- CuC4ONH7Cl in C2/m, monoclinic, conduction-band electrons: HSE06 with spin–orbit coupling Seebeck coefficient α for a doping density of 1e+18/cm³ at 600 K -735 μV K⁻¹, Seebeck coefficient α for a doping density of 1e+19/cm³ at 600 K -536 μV K⁻¹, Seebeck coefficient α for a doping density of 1e+20/cm³ at 600 K -338 μV K⁻¹, Seebeck coefficient α for a doping density of 1e+21/cm³ at 600 K -143 μV K⁻¹
- Pt2KS3 in R-3m, rhombohedral: DFT (r2SCAN) theoretical band gap 1.42 eV